Computed values

## tetragonal SrTiO3 (I4/mcm), Tc on Ti's site, charge +2, spin 1/2, about C1 symmetry, nucleus: O with 1 Tc at 1.88 Å, 1 Ti at 2.10 Å and 2 Sr at 2.75 to 2.76 Å, 1.88 Å from the atom with the most spin
r2SCAN on HSE06 geometries results
remark: some of the distortion may be the host's own; in a test radical the isotropic part was over 25% off the all-electron value
isotropic ¹⁷O hyperfine coupling a: -10.4 MHz
axial ¹⁷O hyperfine coupling b (A∥ = a + 2b): -15.0 MHz

## molybdenum (Mo) (Im-3m, no. 229), Mo-site Rh at an edge dislocation with b ∥ ⟨100⟩, Burgers vector ⟨100⟩, line along ⟨011⟩, glide plane (011), one defect per 8.9 Å of line
PBEsol results
distance from Rh to its nearest atom (at the core): 2.55 Å
Löwdin charge of Rh (at the core): 0.16 e
distance of its best site from the core's centre: 1.7 Å
excess Voronoi volume of its best site in the clean core: -6.2 %